Computed values

HSE06 on r²SCAN geometries predicts that a Ga atom (bonded to 4 O; to 5 O without the defect; 2.41 Å from the defect) at an O vacancy with one H 2.2 Å away (charge -1; as H on metal; the missing O was bonded to 2 Ga and 1 Zn; the metals nearest to the vacant site are Ga at 1.2 Å, Zn at 1.9 Å, Ga at 2.4 Å, Ga at 2.7 Å and Zn at 3.1 Å) in amorphous Ga-Zn-O with Ga:Zn = 2:1 (remark: such values missed their lab check; a learned potential made the glass; metals trap two of the electrons) has a C_Q(⁷¹Ga) of 17.9 MHz. LAK on r²SCAN geometries predicts that a Ga atom (bonded to 5 O; to 4 O without the defect; 3.60 Å from the defect) at an O vacancy holding two H (charge 0; as two H on metals; the missing O was bonded to 2 Ga and 1 Zn; nearest metals Ga at 1.7 Å, Zn at 2.6 Å, Ga at 2.6 Å, Ga at 3.1 Å and Ga at 3.1 Å) in non-crystalline In–Ga–Zn oxide with [In]:[Ga]:[Zn] = 1:2:1 (remark: such values missed their lab check; a learned potential made the glass; includes a lasting rearrangement of the glass; the sign means little, as η is near 1) has a C_Q(⁷¹Ga) of -11.3 MHz. r²SCAN with semicore states predicts that a Ga atom (bonded to 5 O at 1.83 to 2.08 Å) in amorphous Ga-Zn-O with Ga:Zn = 5:1 (defect-free, melt-quenched sample 3) (remark: such values missed their lab check; a learned potential made the glass) has a C_Q(⁷¹Ga) of 25.1 MHz. DFT-r2SCAN gives a Ga atom (bonded to 4 O; 3.88 Å from the defect) at an O vacancy holding two H (charge +2; as one H on metal and a hydroxyl; the missing O was bonded to 3 Ga; nearest metals Ga at 1.9 Å, Ga at 1.9 Å, Ga at 3.1 Å, Ga at 3.8 Å and Ga at 3.9 Å) in amorphous In-Ga-O with In:Ga = 1:5 (remark: such values missed their lab check; a learned potential made the glass) a C_Q(⁷¹Ga) of 22.8 MHz and a quadrupole asymmetry parameter η of 0.35. HSE06 on r²SCAN geometries predicts that a Ga atom (bonded to 4 O; 3.55 Å from the defect) at an O vacancy (charge 0; the missing O was bonded to 3 Ga; nearest metals Ga at 1.4 Å, Ga at 1.7 Å, Ga at 2.3 Å, Ga at 3.3 Å and Ga at 3.4 Å) in amorphous Ga2O3 (remark: such values missed their lab check; a learned potential made the glass; includes a lasting rearrangement of the glass) has a C_Q(⁷¹Ga) of -17.8 MHz. r²SCAN with semicore states predicts that a Ga atom (bonded to 5 O at 1.83 to 2.11 Å) in amorphous In-Ga-O with In:Ga = 1:2 (defect-free, melt-quenched sample 6) (remark: such values missed their lab check; a learned potential made the glass) has a C_Q(⁷¹Ga) of -28.0 MHz. HSE06 on r²SCAN geometries gives a Ga atom (bonded to 5 O; 3.39 Å from the defect) at an O vacancy with one H 3.9 Å away (charge -1; as H on metal; the missing O was bonded to 1 In, 2 Ga and 1 Zn; the metals nearest to the vacant site are Zn at 1.5 Å, Ga at 1.8 Å, Ga at 2.1 Å, Zn at 2.6 Å and In at 3.6 Å) in non-crystalline In–Ga–Zn oxide with [In]:[Ga]:[Zn] = 2:3:1 (remark: such values missed their lab check; a learned potential made the glass; metals trap two of the electrons, and in HSE06 such forms are almost never as stable as charge +1) a C_Q(⁷¹Ga) of -29.9 MHz. LAK on r²SCAN geometries gives a Ga atom (bonded to 4 O at 1.82 to 1.89 Å) in amorphous In-Ga-Zn oxide (In:Ga:Zn = 3:2:1) (defect-free, quenched sample 8) (remark: such values missed their lab check; a learned potential made the glass) a C_Q(⁷¹Ga) of 10.6 MHz. DFT-r2SCAN gives a Ga atom (bonded to 4 O; 2.35 Å from the defect) at an O vacancy (charge +2; the missing O was bonded to 2 Ga and 1 Zn; nearest metals Zn at 2.0 Å, Ga at 2.4 Å, Ga at 3.0 Å, Zn at 3.5 Å and In at 3.6 Å) in non-crystalline In–Ga–Zn oxide with [In]:[Ga]:[Zn] = 1:4:1 (remark: such values missed their lab check; a learned potential made the glass) a C_Q(⁷¹Ga) of 34.2 MHz and a quadrupole asymmetry parameter η of 0.35. LAK on r²SCAN geometries predicts that a Ga atom (bonded to 5 O at 1.88 to 2.16 Å) in non-crystalline In–Ga–Zn oxide with [In]:[Ga]:[Zn] = 2:1:1 (defect-free, melt-quenched sample 8) (remark: such values missed their lab check; a learned potential made the glass) has a C_Q(⁷¹Ga) of 11.3 MHz. LAK on r²SCAN geometries predicts that a Ga atom (bonded to 5 O; to 4 O without the defect; 3.67 Å from the defect) at an O vacancy (charge +2; the missing O was bonded to 2 In and 2 Ga; nearest metals Ga at 2.3 Å, In at 2.3 Å, Ga at 2.4 Å, In at 2.6 Å and Ga at 3.4 Å) in amorphous In-Ga-O with In:Ga = 3:1 (remark: such values missed their lab check; a learned potential made the glass; includes a lasting rearrangement of the glass) has a C_Q(⁷¹Ga) of 12.3 MHz. DFT-r2SCAN predicts that a Ga atom (bonded to 4 O; 3.34 Å from the defect) at an O vacancy holding one H (charge +1; as H on metal; the missing O was bonded to 1 Ga and 3 Zn; nearest metals Zn at 1.8 Å, Zn at 1.9 Å, Zn at 2.8 Å, Ga at 3.0 Å and Zn at 3.2 Å) in amorphous Ga-Zn-O with Ga:Zn = 1:2 (remark: such values missed their lab check; a learned potential made the glass; includes a lasting rearrangement of the glass) has a C_Q(⁷¹Ga) of 13.7 MHz and a quadrupole asymmetry parameter η of 0.62. HSE06 on r²SCAN geometries gives a Ga atom (bonded to 4 O and 1 H; to 4 O without the defect; 1.96 Å from the defect) at interstitial H (charge -1; as H on metal; nearest metals Ga at 1.6 Å, Ga at 2.0 Å, Ga at 2.9 Å, In at 3.0 Å and Zn at 3.3 Å) in non-crystalline In–Ga–Zn oxide with [In]:[Ga]:[Zn] = 1:3:6 (remark: such values missed their lab check; a learned potential made the glass; usually not the lowest form at this charge) a C_Q(⁷¹Ga) of -16.2 MHz. r²SCAN with semicore states predicts that a Ga atom (bonded to 5 O at 1.88 to 1.99 Å) in non-crystalline In–Ga–Zn oxide with [In]:[Ga]:[Zn] = 4:1:1 (defect-free, melt-quenched sample 5) (remark: such values missed their lab check; a learned potential made the glass) has a C_Q(⁷¹Ga) of 23.0 MHz. DFT-r2SCAN gives a Ga atom (bonded to 4 O; 3.94 Å from the defect) at an O vacancy holding one H (charge +1; as H on metal; the missing O was bonded to 2 In and 1 Zn; nearest metals In at 2.0 Å, Zn at 2.1 Å, In at 2.1 Å, Zn at 2.9 Å and Ga at 3.6 Å) in non-crystalline In–Ga–Zn oxide with [In]:[Ga]:[Zn] = 2:1:2 (remark: such values missed their lab check; a learned potential made the glass) a C_Q(⁷¹Ga) of -17.4 MHz and a quadrupole asymmetry parameter η of 0.25. DFT-r2SCAN gives a Ga atom (bonded to 4 O; 3.57 Å from the defect) at an O vacancy (charge 0; the missing O was bonded to 1 Ga and 3 Zn; nearest metals Zn at 1.2 Å, Ga at 1.4 Å, Zn at 3.0 Å, Zn at 3.2 Å and Ga at 3.2 Å) in non-crystalline In–Ga–Zn oxide with [In]:[Ga]:[Zn] = 1:3:2 (remark: such values missed their lab check; a learned potential made the glass; includes a lasting rearrangement of the glass) a C_Q(⁷¹Ga) of 23.2 MHz and a quadrupole asymmetry parameter η of 0.69.